DFT results

Within DFT-PBEsol, a neutral vacant La site (next to 1 As, 2 S and 3 Te) in AsLa₈S₃Te₄ [R3̄m] (32-atom host supercell, chemical potentials taken from the elemental phases) is found to have a defect formation energy of 2.91 eV.
CdHg₂S₃ (100) [Cmc2₁] (film 12.4 angstroms in thickness) was studied in MS1 (remark: doubtful: it includes the strain energy of another functional's geometry), where its surface energy equals 0.11 J/m2.
Within r²SCAN+D3(BJ), a sheet of ZrBrCl [P21/m] (2 layers) (remark: doubtful) is found to have a mean electron mass of 0.55 m_e.
Al₅Ru₆Ti (010) [Cmmm] (film 19.0 angstroms in thickness) was studied in HISS, where its work function equals 4.78 eV.
Within DFT-HSE06, a neutral Te vacancy in Ca4Te3Se [Pm-3m] (32-atom cell, from the pure elements) is found to have a defect formation energy of 4.29 eV.
BiInO₃ (001) [Pnma] (film 11.2 angstroms in thickness) was studied in DFT (LDA) (remark: doubtful: it includes the strain energy of another functional's geometry), where its surface energy equals 1.12 J/m2.
ordered Ga₀.₂₅Al₀.₇₅As₀.₅Sb₀.₅ [Pm] was studied in DFT-PBEsol, where its bulk modulus equals 62 GPa.
Within BEEF-vdW, Ni substituting for Pd (site 2 of 3) in Ba₂Pd₄Sb₃Sn [C222] (1 of 12 replaced) is found to have a density of states within about 0.4 eV of the Fermi level of 0.540 states/eV per atom.
Within PBEsol+SOC, NiPd₂ (001) [I4/mmm] (film 16.3 angstroms in thickness) is found to have a density of states within about 0.2 eV of the Fermi level of 1.519 states/eV per atom, a largest spin moment on one atom of 0.869 μB and a largest orbital moment on one atom, in size of 0.087 μB.
Within HSE12, Mo₂SSeTe₄W [Cm] (remark: doubtful: it includes the strain energy of another functional's geometry) is found to have an energy of mixing from WMo2SSe5 and WMo2STe5 in the Cm structure of 5.183 meV/atom.
Ba substituting for Cs in Al₂Cs₂O₇Sb₂ [P3̄m1] (1 of 6 replaced) was studied in DFT (LDA), where its computed widest gap near the Fermi level equals 3.334 eV and its computed gap between filled and empty levels equals 0.000 eV.
The neutral Sc self-interstitial in Cu₆Ga₅Sc₃ [C2/m] (28-atom host supercell, chemical potentials taken from the elemental phases) was studied in DFT (LDA) (remark: doubtful: it includes the strain energy of another functional's geometry), where its defect formation energy equals 0.17 eV.
V4Fe5Ga [P4/mmm] was studied in DFT-r2SCAN (remark: doubtful: it includes the strain energy of another functional's geometry), where its energy of formation equals -0.03 eV/atom.
double perovskite Ba₂MgMoO₆ was studied in DFT-HSE06, where its bulk modulus equals 134 GPa.
Pb substituting for In in La2ScInO6 [P21/c] (1 in 4) was studied in evGW0@r²SCAN, where its computed gap between filled and empty levels equals 1.396 eV.
A (101) film of HfTiSi (about 10 Å thick (on the ordered crystal's own axes)) was studied in DFT (LDA), where its density of states within about 0.2 eV of the Fermi level equals 1.171 states/eV per atom.
Within DFT-HSE06, a neutral vacant S site (next to 3 Pb) in PbS₂Sn [P3m1] (36-atom host supercell, chemical potentials taken from the elemental phases) (remark: doubtful: it includes the strain energy of another functional's geometry) is found to have a defect formation energy of 2.19 eV.
Within PET-MAD-S 1.6 (machine-learned potential), the (10-10) surface of ScPd2Sn [P63/mmc] (11.6 Å film) is found to have a surface energy of 1.65 J/m2.
Al₂Ga₂NP₃ (010) [Cm] (film 5.5 angstroms in thickness) was studied in DFT-HSE06, where its computed band gap equals 1.31 eV.
Ag₂GeHgSe₂Te₂ (110) [Fmm2] (film 6.1 angstroms in thickness) was studied in DFT-r2SCAN (remark: doubtful: the cells may differ in a second way, such as a distortion that only some of them made, so their differences needn't come from the stated change), where its surface energy equals 0.34 J/m2.
Al₂Pd₂Zn₃ (001) [C2/m] (film 12.6 angstroms in thickness) was studied in DFT-PBEsol, where its surface energy equals 1.75 J/m2.
Sb substituting for Si (5-fold site) in BaPdSi₃ [I4mm] (1 of 15 replaced) was studied in PET-OMat-S (machine-learned potential), where its substitution energy equals -0.13 eV.
Within PET-OMat-S (machine-learned potential), Mg4Zr4Pd3AuIn4 [P-43m] is found to have a transverse speed of sound in a polycrystal of 1.862 km/s and an elastic Debye temperature of 230.6 K.
Within r²SCAN+SOC, Hg₃Y [P6₃/mmc] (remark: doubtful: it includes the strain energy of another functional's geometry) is found to have an energy of formation of -0.51 eV/atom.
CdFrP (101) [P4/nmm] (film 8.0 angstroms in thickness) was studied in DFT-r2SCAN, where its electron affinity equals 2.95 eV.
The (100) surface of SrPtZn [P4/nmm] (8.7 Å film) was studied in rev-vdW-DF2 (remark: doubtful: it includes the strain energy of another functional's geometry), where its surface energy equals 0.95 J/m2.
Mo substituting for Si in Mg2SiO4 [Cmc21] (1 in 6) was studied in DFT-HSE06 (remark: doubtful: two programs disagree under PBEsol), where its largest spin moment on one atom equals 1.157 μB.
Within DFT-HSE06, As₄MoV (010) [Cm] (film 9.8 angstroms in thickness) is found to have a computed band gap of 0.00 eV.
Within DFT-r2SCAN, Al₂SiTe (110) [I4̄2d] (film 10.5 angstroms in thickness) is found to have an ionization energy of 5.13 eV.
Within r²SCAN+SOC, AlLa₂Mg (110) [Fm3̄m] (film 13.5 angstroms in thickness) is found to have a density of states within about 0.2 eV of the Fermi level of 0.912 states/eV per atom.
A neutral B antisite on the Pd site (13-fold site) in B₂CaPd₈Y [P3̄1m] (36-atom host supercell, chemical potentials taken from the elemental phases) was studied in PET-MAD-S 1.6 (machine-learned potential), where its defect formation energy equals 1.68 eV.
A neutral vacant Se site (6-fold site) in Al₂Ca₂Se₅ [P3̄m1] (36-atom host supercell, chemical potentials taken from the elemental phases) was studied in optB88-vdW (remark: doubtful: it includes the strain energy of another functional's geometry), where its defect formation energy equals 4.91 eV.